Simulation summary

| crystal | symmetry | system | theory | Cr nearest-neighbour distance at the dislocation core (q = 0) [angstrom] | Löwdin atomic charge of Cr at the dislocation core (defect charge state 0) [e] | m_Hirshfeld(Cr) at the dislocation core, q = 0 [μ_B] | distance from the dislocation core center to the most stable site, q = 0 [angstrom] | percentage excess in Voronoi volume, in the pristine core, at its preferred site in charge state 0 [%] |
|---|---|---|---|---|---|---|---|---|
| AlN | P6₃mc | Cr substituting for Al at a mixed (a+c) threading dislocation, 1/3⟨11-23⟩(11̄00) slip system, dislocation line along [0001], lowest-energy core configuration found, 1 defect per 10.0 Å of dislocation length | DFT (r2SCAN) | 1.83 | 1.20 | 2.63 | 4.1 | 6.3 |